In2Ga2P3As (Pm), neutral As-on-P antisite defect (As(P)) (site 2 of 6), 32-atom cell by HSE06 => avg. 1NN radial relaxation around the defect (+ outward, − inward) 0.053 angstrom, largest atomic shift in the host crystal 0.069 angstrom
Zr2Ni7 (C2/m) by LDA => electronic DOS in a window of about ±0.2 eV centered on the Fermi energy 0.864 states/eV per atom